Simulation summary

Compound; Case; Method; Remark; Disproportionation energy U_eff for 2 D^q → D^(q+1) + D^(q−1), q = +1 [eV]
C_i near the nitrided SiO2/4H-SiC(11-20) interface; 0.9 Å deep into amorphous SiO2 (interface 2), Q = +2 bonded to 1 N, Q = -2 bonded to 1 H + 1 O + 2 Si; DFT-r2SCAN; "one site in one model; the same calculation in HSE06 missed its lab check"; 0.44